Computed values

AlAu2Zn3 in No. 63 / r2SCAN / unscreened free-electron (Drude) plasma energy: 5.40 eV / minimum Drude plasma frequency over polarization directions: 3.99 eV / lowest bulk plasmon energy: 12.57 eV / LSPR quality factor −ε′/ε″ (λ = 633 nm): 0.08 / α_s (opaque sample): 37 % / fraction of daylight transmitted by a 10-nm-thick film: 24 %
DyZn2 in No. 74 / r2SCAN / unscreened free-electron (Drude) plasma energy: 4.23 eV / minimum Drude plasma frequency over polarization directions: 3.85 eV / lowest bulk plasmon energy: 13.37 eV / LSPR quality factor −ε′/ε″ (λ = 633 nm): 0.50 / α_s (opaque sample): 39 % / fraction of daylight transmitted by a 10-nm-thick film: 38 %
CaGaLa in No. 63 / r2SCAN / unscreened free-electron (Drude) plasma energy: 1.97 eV / minimum Drude plasma frequency over polarization directions: 1.40 eV / lowest bulk plasmon energy: 11.08 eV / LSPR quality factor −ε′/ε″ (λ = 633 nm): 0.11 / α_s (opaque sample): 47 % / fraction of daylight transmitted by a 10-nm-thick film: 32 %
Ir2LaPSn in No. 129 / r2SCAN / unscreened free-electron (Drude) plasma energy: 3.62 eV / minimum Drude plasma frequency over polarization directions: 2.47 eV / lowest bulk plasmon energy: 16.46 eV / α_s (opaque sample): 50 % / fraction of daylight transmitted by a 10-nm-thick film: 34 % / energy width ΔE of the hyperbolic window: 0.00 eV
AsCaRh in No. 109 / r2SCAN / unscreened free-electron (Drude) plasma energy: 3.27 eV / minimum Drude plasma frequency over polarization directions: 3.21 eV / lowest bulk plasmon energy: 14.41 eV / LSPR quality factor −ε′/ε″ (λ = 633 nm): 0.23 / α_s (opaque sample): 46 % / fraction of daylight transmitted by a 10-nm-thick film: 34 %
Cu2Ga7Sc3 in No. 166 / r2SCAN / unscreened free-electron (Drude) plasma energy: 3.99 eV / minimum Drude plasma frequency over polarization directions: 3.73 eV / lowest bulk plasmon energy: 14.76 eV / α_s (opaque sample): 41 % / fraction of daylight transmitted by a 10-nm-thick film: 14 % / energy width ΔE of the hyperbolic window: 0.00 eV
PdPt3Sb8 in No. 148 / r2SCAN / unscreened free-electron (Drude) plasma energy: 1.65 eV / lowest bulk plasmon energy: 16.88 eV / α_s (opaque sample): 44 % / fraction of daylight transmitted by a 10-nm-thick film: 12 % / energy width ΔE of the hyperbolic window: 0.00 eV / mean ε2 over 800–2500 nm (interband only, no Drude term): 20
Ag4La3Mg in No. 123 / r2SCAN / unscreened free-electron (Drude) plasma energy: 4.34 eV / minimum Drude plasma frequency over polarization directions: 3.79 eV / lowest bulk plasmon energy: 10.29 eV / LSPR quality factor −ε′/ε″ (λ = 633 nm): 0.53 / α_s (opaque sample): 35 % / fraction of daylight transmitted by a 10-nm-thick film: 33 %